DFT results

Compound  Case  Functional  Remark  log10 of the reactive sticking coefficient at 300 °C, neglecting site blocking by the layer
dissociation of adsorbed (CH₃)₂NNH₂ into adsorbed CH₃N(CH₂)NH₂ and H on Ru(0001) with 1.3 preadsorbed ethylbenzene molecules per nm²  1.59 nm² cell, PhEt: ethylbenzene  harmonic transition-state theory on rev-vdW-DF2  this method missed its lab check on clean surfaces' barriers; any barrier to entering the layer is left out; may be too fast, as any rise to the separated fragments isn't counted  0.0